Formula & Case & Theory & Remark & log10 of the backward rate constant in s⁻¹, including ZPE correction, at 125 °C & log10 of the backward rate constant in s⁻¹, including ZPE correction, at 400 °C \\
\hline
Si3≡Si• dangling bond near the SiO2/Si(001) interface, model 3 & 0.8 Å into the Si from interface 2, total charge -1, reaction: Si-H + H in a bond of the channel → bare Si + H2 & HISS + transition-state theory with a kT/h prefactor & one path at one site in one model; the bonds that change differ from those named; the products have a lower arrangement; the same calculation in HSE06 missed its lab check & 6.3 & 9.2 \\
O-vacancy defect near the interface of an amorphous SiO2 film on amorphous InGaZnO4 & 3.1 Å into the amorphous InGaZnO4 from interface 2, total charge +1, reaction: H in the O vacancy → the vacancy + H on a nearby anion & HISS + transition-state theory with a kT/h prefactor & one path at one site in one model; the products have a lower arrangement; not checked against measurements & 6.4 & 9.3 \\